{"compound": "Sc3B5N8", "space_group": "P3m1", "method": "PET-OMAD-S (machine-learned potential)", "remark": "doubtful: it includes the strain energy of another functional's geometry", "formation energy [eV per atom]": -0.6}
{"compound": "Ga3P2As", "space_group": "No. 156", "method": "PBE", "formation energy [eV per atom]": -0.4}
{"compound": "TaMoCo4", "space_group": "No. 216", "method": "MACE-MPA-0 (machine-learned potential)", "formation energy [eV per atom]": -0.1}
{"compound": "rock-salt InN", "space_group": "Fm-3m", "method": "LDA", "formation energy [eV per atom]": 0.0, "observed": "InN (P63mc): formation enthalpy = -4.2 kcal/mol, or -0.0911 eV/atom (298 K)"}